- sodium scandium protactinium selenide Na2Sc2PaSe6 (space group No. 12): r2SCAN+rVV10 Sc NQCC (absolute value) 1.70 MHz, Sc NQR frequency ν_NQR (highest line) 0.360 MHz
- Y8Ge3PS4 (space group R-3m): DFT-r2SCAN bulk modulus B_0 79 GPa
- double perovskite Sr2CuIrO6: DFT-r2SCAN DOS effective mass m_d* of the conduction band 2.8 m_e, 300 K effective density of conduction-band states N_C 1.2e+20 cm^-3, energy of the next same-spin conduction band above the lowest conduction band 0.13 eV, effective mass of a hole (m*_h) 2.2 m_e, density of states effective mass of holes 4.3 m_e, effective valence band density of states (300 K) 2.2e+20 cm^-3
- C9H7N3 (space group No. 2): r2SCAN+rVV10 minimum carbon–hydrogen bond distance d_min 1.08 Å, minimum carbon–nitrogen bond distance d_min 1.16 Å, distance between nearest carbon atoms 1.38 Å